1. ScInAl2S6 [R3]: r2SCAN meta-GGA calculated widest DOS gap near the Fermi level E_F 2.358 eV, calculated occupied-unoccupied gap 2.358 eV
2. InSnPBr [R3m], neutral P monovacancy, 28-atom simulation cell: DFT (PBEsol) average outward displacement of the defect's nearest neighbors -0.148 Å, greatest distance moved by any host atom 0.563 Å
3. MoFeP [Pnma], (010)-oriented surface, 3.6 Å slab: optB88-vdW (remark: doubtful: it includes the strain energy of another functional's geometry) γ_surf 2.73 J/m²
4. corundum-type diindium trioxide, (0001)-oriented surface, 4.9 Å slab: HSE06@PBE IP 6.68 eV; vs measured: In2O3 (Ia-3): ionisation energy = 8.15 eV
5. Ti2Mo2C3 [R3m], neutral C monovacancy (site 2 of 3), 28-atom simulation cell: DFT-LDA DOS near E_F (about ±0.4 eV) 0.563 states/eV per atom
6. beta-Ge3N4 [P63/m], C substituting for N (site 2 of 2), 1 in 16: PBE+D3 (remark: doubtful: it includes the strain energy of another functional's geometry) substitution energy 2.52 eV
7. Sn2GeSi9 [P31m]: DFT (PBEsol) density 3.489 g/cm^3, avg. NN distance r_NN 2.398 Å, unit cell dimension a 6.866 Å, lattice parameter c 6.561 Å, mean nearest-neighbour (NN) distance of tin for a coordination number of 4 2.548 Å, mean nearest-neighbour (NN) distance of germanium for a coordination number of 4 2.371 Å
8. Ga2Al2As3Sb [R3m], (11-20)-oriented surface, 10.4 Å slab: HSE06 hybrid DFT electron affinity 4.05 eV
9. FeCoNi [P3m1], (11-20) surface, 6.2 Å film: PET-OMat-S (machine-learned potential) γ_surf 2.38 J/m²
10. VMoN2 [P-6m2], (11-20)-oriented surface, 4.2 Å slab: DFT (PBE) workfunction 3.99 eV
11. Cd3HgZnTe5 [Cm]: Stillinger-Weber (force field) (remark: without LO-TO splitting) highest Γ-point phonon frequency 256 cm^-1
12. β-Ga2O3 [C2/m], (100) surface, 11.9 Å film: GLLB-SC calculated E_g (direct) 4.627 eV; vs measured: bulk Ga2O3 (β, C2/m): smallest direct gap = 4.9 eV (ARPES)
13. TiMoCo2Si2 [Pmn21]: revPBE (remark: doubtful: it includes the strain energy of another functional's geometry) formation energy -0.65 eV atom⁻¹
14. stishovite (silicon(IV) oxide) [P42/mnm], (100)-oriented surface, 6.3 Å slab: LAK IP 9.20 eV; vs measured: SiO2 (amorphous): ionisation energy = 9.4 eV
15. TiPdPt2Si3Ge [Pm]: DFT (PBEsol) (remark: doubtful: the cell and its end members may not have kept one structure) excess enthalpy over a mechanical mixture of Pm TiPt3Si3Ge and Pm TiPd3Si3Ge -5.195 meV atom⁻¹
16. FeCoSi4 [R-3m], neutral Fe antisite on the Co site, 24-atom simulation cell: DFT (PBE) average outward displacement of the defect's nearest neighbors -0.001 Å, greatest distance moved by any host atom 0.004 Å